Simulation summary

* A15 AuTa3: HSEsol calculated E_g 0.00 eV [lab value: band gap = 0 eV (A15, a metal, no gap)]
* trigonal AuCoIn [#156]: HSEsol calculated E_g 0.00 eV